Simulation summary

[PBEsol on HSE06 geometries] zinc-blende SiGe in F-43m, #216, Se at the Si position (SeSi), an ordered alloy, charge +1, spin 1/2, about Td symmetry: integrated spin density summed over all Ge sites = 0.66 electrons, integrated spin density summed over all Se sites = 0.05 electrons, integrated spin density summed over all Si sites = 0.29 electrons